First-principles data

Br4 Mn1 Rb2 in I4/mmm; HSE06; calculated widest gap near the Fermi level 4.517 eV; calculated gap between filled and empty levels 4.517 eV; largest spin moment on one atom 4.630 μB
CsTiSeS2 in P-1, (100) surface, 10.8 Å film; HSE06; ionization energy 5.5 eV
Pt3NiCuAl7 in Amm2, neutral Al vacancy (site 4 of 5), 24-atom cell, from the pure elements; GGA-PBEsol; defect formation energy 2.6 eV
Al6 Co3 Pt1 Rh2 in Amm2; HISS (remark: doubtful: it includes the strain energy of another functional's geometry); energy of mixing from PtCo5Al6 and PtRh5Al6 in the Cmmm structure -61.23 meV/atom
Al1 Ge2 O6 Ta1 in R3; vdW-DF-C09 (remark: doubtful: it includes the strain energy of another functional's geometry); energy of formation -2.3 eV/atom
Mo2SSe2Te, Sb substituting for Se (site 2 of 2) in a sheet, 1 in 12; r2SCAN+D3(BJ)-ATM; calculated widest gap near the Fermi level 1.242 eV; calculated gap between filled and empty levels 0.000 eV
ordered Ga0.75Al0.25Sb in C2221, Sn incorporated on the Sb sublattice (next to 4 Ga), site fraction 1/16; LDA (remark: doubtful: it includes the strain energy of another functional's geometry); substitution energy 0.5 eV
Rh2 Ta1 Zn1 in I4/mmm, (1 0 0)-oriented surface, 6.1 Å slab; HSE06; density of states within about 0.2 eV of the Fermi level 0.824 states/eV per atom
Cl6 Na1 Tl2 Y1 in R-3, (11-20)-oriented surface, 11.3 Å slab; HSE06; surface energy 0.2 J/m2
Pd5Ag, (010) film, about 12 Å thick, with Au for the outermost Pd; r²SCAN; work function 5.2 eV
Al1 Ir1 Li1 Nb1 in F-43m, (1 1 0)-oriented surface, 10.8 Å slab; HSE06 (remark: doubtful); work function 3.8 eV
Pd4 Pt4 Zn1 in I4/mmm, (1 1 0)-oriented surface, 17.4 Å slab; WC; calculated band gap 0.0 eV